Simulation summary

Compound, Symmetry, System, Theory, Remark, Formation energy [eV atom⁻¹], expt.
BiSbSe2Te, C2/m, "sheet, 1 layer", PET-OMAD-S+D3(BJ) (machine-learned potential), -, -0.1, -
ordered Mg0.2Hg0.6Zn0.2Te, No. 44, -, DFT-PBEsol, -, -0.3, -
InGaO3, R3c, -, RPBE, doubtful: it includes the strain energy of another functional's geometry, -1.5, -
GaTe, No. 140, -, DFT (LDA), -, -0.2, "GaTe (C2/m): formation enthalpy = -78 kJ/mol (298 K, calorimetry)"
W2MoSi6, No. 12, -, DFT-PBE, -, -0.4, -
ordered Mg0.5Zn0.5SiP2, No. 4, -, DFT-r2SCAN, doubtful: it includes the strain energy of another functional's geometry, -0.4, -
ordered In1.5Ga0.5O3, No. 146, -, DFT-PBEsol, -, -1.7, -
GeSiAs2O, No. 9, -, DFT-PBEsol, -, -0.5, -
Li4AgCuBi2, No. 160, -, DFT-PBEsol, -, -0.3, -
GaAlNAs, No. 156, -, DFT (LDA), doubtful: it includes the strain energy of another functional's geometry, -0.3, -
SiSSe, P1, -, revPBE, doubtful: it includes the strain energy of another functional's geometry, -0.5, -
Ta2Ga3Ag3, No. 115, -, DFT-PBE, -, 0.3, -
Ag3Cr3Se2STe3, No. 8, -, PET-OMat-S (machine-learned potential), -, -0.3, -
WV3O8, No. 25, -, SCAN, doubtful: it includes the strain energy of another functional's geometry, -2.4, -
Ni2B, No. 140, -, PET-OMat-S (machine-learned potential), -, -0.3, "formation enthalpy = -63.8 kJ/mol (tetragonal, 298 K)"
Hf2ZrSeS5, -, 2D form, DFT-PBEsol, -, -1.5, -